We ran HSE06 ΔSCF on r2SCAN geometries on yttrium at the titanium position in antiferrodistortive SrTiO3 (charge -1, atom: Sr with 12 O at 2.60 to 2.99 Å, 3.4 Å from the defect) (remark: such values missed their lab check, which had only other elements) and found that its Sr 3d binding energy shift with respect to the pristine bulk is 0.13 eV.